Q: What does PBE give for Ba1 Cs2 S4 Ti1 (#164)?
A: The density of electronic states g(E) within roughly 0.2 eV on either side of the Fermi level is 0.794 states/eV per atom, the near-E_F spin polarization is 35.75 % and the maximum local spin moment is 0.624 μB.